Computed values

| formula | space group | system | theory | volume per atom [Å3/atom] |
|---|---|---|---|---|
| cobalt nickel silicide (Co2NiSi6) | I4/mmm, tetragonal | +1.2% biaxial strain in the (001) plane | r2SCAN meta-GGA | 13 |